DFT results

- wurtzite gallium mononitride, Fe–Al defect pair (Fe_Ga–Al_Ga), charge 0, spin 5/2, about C1 symmetry, nucleus: Ga with 4 N at 1.95 Å, 3.2 Å from the atom with the most spin: DD-PBE0 on HSE06 geometries ⁶⁹Ga quadrupole coupling constant -1.96 MHz, net spin within the atom's Voronoi cell 0.010 electrons